Calculated properties

Ni6Ge2P (P-62m) by r2SCAN → unscreened plasma energy of free electrons 3.92 eV, least unscreened plasma energy over polarisations 3.58 eV, lowest plasmon 20.51 eV, plasmonic quality −ε1/ε2 at 633 nm 0.18, sunlight absorbed by an opaque piece 43 %, daylight through a 10 nm film 22 %
WFeNi2 (I4/mmm) by r2SCAN → permittivity at 633 nm (ε1) 10, permittivity at 633 nm (ε2) 31
CuTiF6 (P-1) by HSE06 → calculated band gap 4.56 eV
Ti5Sn3Se (P6_3/mcm) by r2SCAN → field gradient Vzz (Sn) 13.0 ×10²¹ V/m², field gradient's asymmetry (Sn) 0.67, field gradient Vzz (Se) -2.97 ×10²¹ V/m², field gradient's asymmetry (Se) 0.00
LaPtAs (P6_3/mmc) by r2SCAN → unscreened plasma energy of free electrons 1.96 eV, least unscreened plasma energy over polarisations 1.24 eV, lowest plasmon 13.72 eV, sunlight absorbed by an opaque piece 55 %, daylight through a 10 nm film 33 %, width of hyperbolic range 0.00 eV
La4Bi3As (Cmmm) by r²SCAN+rVV10 → permittivity at 633 nm (ε1) 8.4, permittivity at 633 nm (ε2) 8.6
YCo3Si7 (R-3c) by r2SCAN → permittivity at 633 nm (ε1) 19, permittivity at 633 nm (ε2) 24
C2H8NO6P (P21/c) by r²SCAN+rVV10 → electrons per atom (filled shells, C 2p) 2.3, band centre from the valence band top (filled shells, C 2p) -4.96 eV, electrons per atom (filled shells, H 1s) 0.5, band centre from the valence band top (filled shells, H 1s) -6.15 eV, electrons per atom (filled shells, P 3p) 1.1, band centre from the valence band top (filled shells, P 3p) -5.07 eV